First-principles data

reaction Ru(cymene)(chd)* + O* → Ru(cyclo[C(C(CH3)2)CHCHC(CH3)CHCH])(chd)* + OH* on Ru(10-11), chd: 1,3-cyclohexadiene, cymene: p-cymene by harmonic transition-state theory on RPBE//rev-vdW-DF2 (remark: an adsorbate's ring lies on the surface, and has nearly left its metal) -> log10 of the backward rate constant in s⁻¹ (300 °C, per site at unit coverages) -14.8
AlAs (space group F-43m) doped with 3.4×10²⁰ cm⁻³ Cd occupying 1.56% of the Al sublattice, periodic array of neutral dopants, at the undoped r2SCAN lattice, no spin-orbit coupling by LAK on r2SCAN geometries (remark: not checked against measurements; its carriers are neither clearly free nor bound; the valence band edge is ill-defined) -> calculated mean energy of the impurity band in the gap (above the valence band edge) 0.05 eV, calculated bottom of the impurity band in the gap (above the valence band edge) 0.02 eV, calculated top of the impurity band in the gap (above the valence band edge) 0.13 eV, filling of the impurity band in the gap 67 %, share on Cd of the impurity band in the gap 8 %, share on Cd's neighbors of the impurity band in the gap 30 %
Si2H6* → SiH3SiH2* + H* step on Si-terminated TaSi2(10-12) at a CH3 precoverage of 7.9 nm⁻², 1.53 nm² cell by rev-vdW-DF2 (remark: this method missed its lab check on clean surfaces' barriers; the surface itself rearranges; the layer rearranges into a higher form than its reference, and a lower one may exist; an adsorbed state may be short-lived; the layer has a lower arrangement that the search missed; the barrier may be too low, as DFT didn't follow the whole path) -> reverse activation barrier from the separately adsorbed products 1.43 eV
hydroxylated (-111) surface of monoclinic HfO2 with 2.3 terminal OH/nm² and 2.3 bridging OH/nm², band of the antisymmetric Hf-O stretch of O bonded to three Hf and Ru (the higher in wavenumber of 2 such; one mode per cell) at the reacting site after the step O-H* + RuCp2 → O-Ru(C5H5)* + CpH, 1.3 nm² cell by PBEsol (remark: not checked against measurements; the product may have lower forms; less sure, as it couples to atoms that were held) -> infrared intensity (per cell, field normal to the surface) 18 km/mol
C interstitial near the SiO2/4H-SiC(1-100) interface, 1.1 Å into the amorphous SiO2 from interface 1, bonded to 1 C + 1 O at charge +2, bonded to 1 O + 2 Si at charge -2, Fermi level at the VBM of 4H-SiC, against graphite by HSE06 (remark: one site in one model; includes a wider rearrangement of the stack; its rebonding leaves an atom further out short of a bond; the defect moves or rebonds away from this site; its depth differs with its charge; not checked against measurements) -> formation energy (charge +1) 2.32 eV
SiH2OCH3* → CH3O* + SiH2* on the Si-terminated HfSi(210) surface (b < c < a) by rev-vdW-DF2 (remark: not checked against measurements) -> reaction energy (each species adsorbed separately) -0.07 eV
Si(100)-(2×1), with one F on each dimer atom, surface Si atom (bonded to 3 Si, and to N of the adsorbate; 1.4 Å below the adsorbate-free surface's top heavy atom) beside reacted Ti(NMe2)4 (split into C6H18FN3Ti (with F from the slab, with no bond to the surface) and C2H6N (on Si)), coverage 0.85 per nm² by HSE06 ΔSCF on r2SCAN+rVV10 geometries (remark: its lab check passed, but had no case like this; other products may be lower) -> core-level Si 2p3/2 binding energy (from the vacuum level of the adsorbate-free surface, calibrated to one measured line) 106.27 eV, core-level Si 2p3/2 binding-energy shift (relative to the substrate's own line) 0.55 eV
amorphous InGaO_x (In/Ga = 3/1), Ga atom (bonded to 5 O; 3.76 Å from the defect) at an O vacancy (charge 0; the missing O was bonded to 3 In and 1 Ga; nearest metals In at 1.8 Å, In at 2.0 Å, Ga at 2.1 Å, In at 2.7 Å and Ga at 3.7 Å) by LAK on r2SCAN geometries (remark: such values missed their lab check; a learned potential made the glass; it may ionize in a larger cell) -> quadrupole coupling C_Q of ⁷¹Ga 9.1 MHz